Calculated properties

Formula, Functional, Remark, Result
La3Ir in contact with a-HfO2, r²SCAN with HSE06 band edges, a learned potential made the glass; doubtful, p-type barrier height 4.58 eV
a-Ba0.7Al0.3O1.15/4H-SiC interface, r²SCAN with hybrid band edges, a learned potential made the glass, valence band offset (barrier for holes) 1.42 eV